With r2SCAN, we obtain for an O atom (bonded to 2 Ga and 1 Zn; 3.82 Å from the defect) at an O vacancy holding one H (charge +1; as H on metal; the missing O was bonded to 1 In, 1 Ga and 1 Zn; nearest metals Ga at 2.1 Å, Zn at 2.1 Å, In at 2.7 Å, Ga at 2.7 Å and Zn at 3.1 Å) in amorphous In-Ga-Zn oxide (In:Ga:Zn = 1:4:1) (remark: such values missed their lab check; a learned potential made the glass) a ¹⁷O quadrupolar coupling constant C_Q of 6.24 MHz and an asymmetry η_Q of the quadrupole coupling tensor of 0.23.

With HSE06 on r²SCAN geometries, we obtain for an O atom (bonded to 2 In and 1 Ga; 2.87 Å from the defect) at an O vacancy (charge +2; the missing O was bonded to 2 Ga and 2 Zn; nearest metals Ga at 2.1 Å, Zn at 2.2 Å, Zn at 2.3 Å, Ga at 2.4 Å and In at 3.4 Å) in amorphous InGaZnO4 (cooled at 3 K/ps) (remark: such values missed their lab check; a learned potential made the glass) a ¹⁷O quadrupolar coupling constant C_Q of 4.63 MHz.

With r²SCAN with semicore states, we obtain for an O atom (bonded to 1 In and 3 Ga at 1.93 to 2.15 Å) in amorphous In-Ga oxide (In:Ga = 1:2) (defect-free, quenched sample 4) (remark: such values missed their lab check; a learned potential made the glass) a ¹⁷O quadrupolar coupling constant C_Q of 1.69 MHz.

With r2SCAN, we obtain for an O atom (bonded to 1 In, 1 Ga and 1 Zn; 3.94 Å from the defect) at an O vacancy (charge +2; the missing O was bonded to 2 Ga; nearest metals Ga at 1.6 Å, Ga at 2.7 Å, Zn at 2.8 Å, Ga at 3.1 Å and In at 3.5 Å) in amorphous In-Ga-Zn-O (In:Ga:Zn = 1:3:2) (remark: such values missed their lab check; a learned potential made the glass; includes a lasting rearrangement of the glass) a ¹⁷O quadrupolar coupling constant C_Q of -4.25 MHz and an asymmetry η_Q of the quadrupole coupling tensor of 0.67.

Calculations on an O atom (bonded to 4 In; 3.06 Å from the defect) at an O vacancy (charge +2; the missing O was bonded to 3 In; nearest metals In at 2.3 Å, In at 2.4 Å, In at 2.4 Å, In at 3.2 Å and In at 3.5 Å) in a-In-Zn-O (cation ratio In:Zn = 5:1) with LAK on r²SCAN geometries (remark: such values missed their lab check; a learned potential made the glass) yield a ¹⁷O quadrupolar coupling constant C_Q of -1.07 MHz.

Calculations on an O atom (bonded to 1 In and 2 Ga; 1.90 Å from the defect) at interstitial H (charge +1; as a hydroxyl; nearest metals Ga at 2.4 Å, Ga at 2.5 Å, Ga at 2.5 Å, Ga at 2.6 Å and In at 3.2 Å) in amorphous In-Ga oxide (In:Ga = 1:1) with r2SCAN (remark: such values missed their lab check; a learned potential made the glass) yield a ¹⁷O quadrupolar coupling constant C_Q of 4.37 MHz and an asymmetry η_Q of the quadrupole coupling tensor of 0.44.

With r2SCAN, we obtain for an O atom (of a hydroxyl; neighbours Zn at 1.90 Å (which has 4 O), Zn at 2.18 Å (5 O), Zn at 2.30 Å (5 O); H at 0.972 Å; 0.97 Å from the defect) at interstitial H (charge -1; as a hydroxyl; nearest metals Zn at 2.4 Å, Zn at 2.7 Å, Zn at 2.7 Å, In at 2.8 Å and In at 2.9 Å) in a-In-Zn-O (cation ratio In:Zn = 2:1) (remark: such values missed their lab check; a learned potential made the glass; it may ionize in a larger cell; metals trap two of the electrons, and in HSE06 such forms are almost never as stable as charge +1; includes a lasting rearrangement of the glass) a ¹⁷O quadrupolar coupling constant C_Q of -6.71 MHz and an asymmetry η_Q of the quadrupole coupling tensor of 0.44.

Calculations on an O atom (bonded to 3 Zn at 1.87 to 1.90 Å) in a-Ga-Zn-O (cation ratio Ga:Zn = 1:5) (quenched structure 3, no defects) with r²SCAN with semicore states (remark: such values missed their lab check; a learned potential made the glass) yield a ¹⁷O quadrupolar coupling constant C_Q of 2.63 MHz.

Calculations on an O atom (bonded to 2 In, 1 Ga and 1 Zn; 2.94 Å from the defect) at interstitial H (charge -1; as a hydroxyl; nearest metals Zn at 2.2 Å, Zn at 2.4 Å, Zn at 2.5 Å, In at 3.0 Å and In at 3.1 Å) in amorphous In-Ga-Zn-O (In:Ga:Zn = 3:2:1) with LAK on r²SCAN geometries (remark: such values missed their lab check; a learned potential made the glass; the structure isn't a minimum in HSE06; it may ionize in a larger cell; metals trap two of the electrons, and in HSE06 such forms are almost never as stable as charge +1) yield a ¹⁷O quadrupolar coupling constant C_Q of -2.99 MHz.

With r2SCAN, we obtain for an O atom (bonded to 1 In, 1 Ga and 1 Zn; 3.45 Å from the defect) at an O vacancy (charge +2; the missing O was bonded to 2 Ga and 1 Zn; nearest metals Zn at 2.2 Å, In at 2.5 Å, Ga at 2.7 Å, Ga at 3.0 Å and Zn at 3.2 Å) in amorphous In-Ga-Zn-O (In:Ga:Zn = 2:3:1) (remark: such values missed their lab check; a learned potential made the glass) a ¹⁷O quadrupolar coupling constant C_Q of -2.38 MHz and an asymmetry η_Q of the quadrupole coupling tensor of 0.78.

Calculations on an O atom (bonded to 2 In and 1 Ga; 3.37 Å from the defect) at an O vacancy holding two H (charge 0; as two H on metals; the missing O was bonded to 2 In and 2 Ga; nearest metals Ga at 2.0 Å, Ga at 2.0 Å, In at 2.6 Å, In at 2.6 Å and Ga at 3.5 Å) in a-In-Ga-O (cation ratio In:Ga = 2:1) with HSE06 on r²SCAN geometries (remark: such values missed their lab check; a learned potential made the glass) yield a ¹⁷O quadrupolar coupling constant C_Q of 5.28 MHz.

With r2SCAN, we obtain for an O atom (bonded to 2 In and 2 Zn; 3.08 Å from the defect) at interstitial H (charge +1; as a hydroxyl; nearest metals Zn at 2.3 Å, Zn at 2.5 Å, Zn at 2.5 Å, In at 2.6 Å and Zn at 2.7 Å) in a-In-Zn-O (cation ratio In:Zn = 1:2) (remark: such values missed their lab check; a learned potential made the glass; the sign means little, as η is near 1) a ¹⁷O quadrupolar coupling constant C_Q of 1.80 MHz and an asymmetry η_Q of the quadrupole coupling tensor of 0.99.

Calculations on an O atom (bonded to 1 Ga and 3 Zn; 3.71 Å from the defect) at an O vacancy with one H 3.6 Å away (charge -1; as H on metal; the missing O was bonded to 4 Zn; the metals nearest to the vacant site are Zn at 1.6 Å, In at 1.6 Å, Zn at 1.9 Å, Zn at 3.3 Å and Zn at 3.5 Å) in amorphous In-Ga-Zn oxide (In:Ga:Zn = 1:3:6) with LAK on r²SCAN geometries (remark: such values missed their lab check; a learned potential made the glass; metals trap two of the electrons, and in HSE06 such forms are almost never as stable as charge +1) yield a ¹⁷O quadrupolar coupling constant C_Q of 2.41 MHz.

Calculations on an O atom (bonded to 2 Ga and 2 Zn; 2.45 Å from the defect) at an O vacancy (charge +2; the missing O was bonded to 4 Ga; nearest metals Ga at 2.0 Å, Ga at 2.1 Å, Ga at 2.3 Å, Ga at 2.4 Å and Ga at 3.6 Å) in a-Ga-Zn-O (cation ratio Ga:Zn = 5:1) with HSE06 on r²SCAN geometries (remark: such values missed their lab check; a learned potential made the glass; the sign means little, as η is near 1) yield a ¹⁷O quadrupolar coupling constant C_Q of 3.86 MHz.

With r²SCAN with semicore states, we obtain for an O atom (bonded to 3 Ga at 1.85 to 1.90 Å) (the 2nd highest in coupling of 3 such) in a-In-Ga-O (cation ratio In:Ga = 1:5) (quenched structure 7, no defects) (remark: such values missed their lab check; a learned potential made the glass) a ¹⁷O quadrupolar coupling constant C_Q of 5.89 MHz.

With r2SCAN, we obtain for an O atom (bonded to 3 In and 1 Ga; to 4 In without the defect; 3.07 Å from the defect) at interstitial H (charge -1; as a hydroxyl; nearest metals In at 2.5 Å, In at 2.5 Å, In at 2.6 Å, In at 2.8 Å and In at 3.2 Å) in a-In-Ga-O (cation ratio In:Ga = 3:1) (remark: such values missed their lab check; a learned potential made the glass; metals trap two of the electrons, and in HSE06 such forms are almost never as stable as charge +1; includes a lasting rearrangement of the glass) a ¹⁷O quadrupolar coupling constant C_Q of -3.19 MHz and an asymmetry η_Q of the quadrupole coupling tensor of 0.12.

With HSE06 on r²SCAN geometries, we obtain for an O atom (bonded to 2 Ga and 1 Zn; 3.49 Å from the defect) at an O vacancy holding one H (charge +1; as H on metal; the missing O was bonded to 2 Ga and 1 Zn; nearest metals Ga at 1.8 Å, Zn at 2.0 Å, Ga at 3.1 Å, Ga at 3.5 Å and Zn at 3.6 Å) in a-Ga-Zn-O (cation ratio Ga:Zn = 1:1) (remark: such values missed their lab check; a learned potential made the glass) a ¹⁷O quadrupolar coupling constant C_Q of 6.28 MHz.

With HSE06 on r²SCAN geometries, we obtain for an O atom (bonded to 1 In and 2 Ga; 3.14 Å from the defect) at an O vacancy (charge 0; the missing O was bonded to 1 In, 1 Ga and 1 Zn; nearest metals Ga at 1.7 Å, In at 1.8 Å, Zn at 1.9 Å, Ga at 3.7 Å and In at 4.0 Å) in amorphous In-Ga-Zn-O (In:Ga:Zn = 1:2:1) (remark: such values missed their lab check; a learned potential made the glass) a ¹⁷O quadrupolar coupling constant C_Q of 5.09 MHz.

Calculations on an O atom (neighbours Ga at 1.76 Å (which has 4 O), Ga at 1.77 Å (4 O); 3.58 Å from the defect) at an O vacancy (charge +2; the missing O was bonded to 3 Ga and 1 Zn; nearest metals Ga at 2.4 Å, Ga at 2.4 Å, Ga at 2.5 Å, Zn at 2.7 Å and Zn at 3.0 Å) in amorphous Ga-Zn oxide (Ga:Zn = 2:1) with HSE06 on r²SCAN geometries (remark: such values missed their lab check; a learned potential made the glass; includes a lasting rearrangement of the glass) yield a ¹⁷O quadrupolar coupling constant C_Q of 4.98 MHz and an asymmetry η_Q of the quadrupole coupling tensor of 0.88.

Calculations on an O atom (bonded to 4 In; 3.62 Å from the defect) at an O vacancy (charge 0; the missing O was bonded to 4 In; nearest metals In at 2.0 Å, In at 2.1 Å, In at 2.5 Å, In at 2.7 Å and Ga at 3.4 Å) in amorphous In-Ga-Zn-O (In:Ga:Zn = 4:1:1) with HSE06 on r²SCAN geometries (remark: such values missed their lab check; a learned potential made the glass) yield a ¹⁷O quadrupolar coupling constant C_Q of 2.42 MHz.